Na2MnCl4 in Pbam, (010) surface, 18.1 Å film by DFT (PBE) → VBM depth below vacuum 5.50 eV
Hg5SSe4 (11-20) surface in R3m, 6.5 Å film by DFT-LDA → VBM depth below vacuum 5.50 eV